Crystal & Space group & Case & Functional & Result & lab value \\
\hline
V$_2$RuPt & Pmmm, #47 & superlattice with 4/4 periodicity & r2SCAN meta-GGA & density 11.98 g/cm³; mean distance to the nearest neighbour 2.653 Å; lattice constant a 2.721 Å; lattice constant b 3.724 Å; lattice constant c 21.78 Å; mean distance from Pt to its 12 nearest neighbours 2.706 Å & - \\
Li$_2$Cd$_2$Ag & P4/m, #83 & superlattice with 1/1 periodicity & r2SCAN meta-GGA & density 6.510 g/cm³; lattice constant c 3.772 Å; mean distance from Cd to its 12 nearest neighbours 2.944 Å & - \\
ordered Ta$_{1.5}$Nb$_{1.5}$Pt & R-3, #148 & superlattice with 2/2 periodicity & r2SCAN meta-GGA & density 14.58 g/cm³; mean distance to the nearest neighbour 2.639 Å; lattice constant a 7.305 Å; lattice constant c 17.91 Å; mean distance from Nb to its 14 nearest neighbours 3.003 Å; mean distance from Ta to its 14 nearest neighbours 3.003 Å & - \\
La$_2$Ni$_4$InPb & P2/m, #10 & superlattice with 2/2 periodicity & r2SCAN meta-GGA & density 8.725 g/cm³; mean distance to the nearest neighbour 2.602 Å; lattice constant a 7.257 Å; lattice constant b 4.112 Å; lattice constant c 10.64 Å; β of the conventional cell 90.45 ° & - \\
CsKRbAu3As2 & R-3m & 2 + 2 superlattice & HSE06 hybrid DFT & density 6.694 g/cm³; mean distance to the nearest neighbour 2.915 Å; lattice constant a 6.425 Å; lattice constant c 41.56 Å; mean distance from Rb to its 14 nearest neighbours 3.751 Å; mean distance from K to its 14 nearest neighbours 3.745 Å & - \\
ordered YSn$_{0.5}$Ge$_{0.5}$ & Amm2, #38 & superlattice with 3/3 periodicity & r2SCAN meta-GGA & density 6.099 g/cm³; mean distance to the nearest neighbour 2.906 Å; lattice constant a 12.40 Å; lattice constant b 4.378 Å; lattice constant c 11.10 Å; mean distance from Sn to its 9 nearest neighbours 3.122 Å & - \\
BaSrCd$_2$Bi$_2$H$_2$ & P2$_1$/m, #11 & superlattice with 2/2 periodicity & r2SCAN meta-GGA & density 7.098 g/cm³; mean distance to the nearest neighbour 2.782 Å; lattice constant a 9.326 Å; lattice constant b 4.667 Å; lattice constant c 9.351 Å; β of the conventional cell 90.02 ° & - \\
tetragonal BaO2 & I4/mmm & - & HSE06 hybrid DFT & density 5.667 g/cm³; lattice constant a 7.843 Å; lattice constant b 3.804 Å; β of the conventional cell 119.0 °; mean distance from Ba to its 8 nearest neighbours 2.765 Å & density = 5.43 g/cm³ (tetragonal), a = 3.79 Å (C11) \\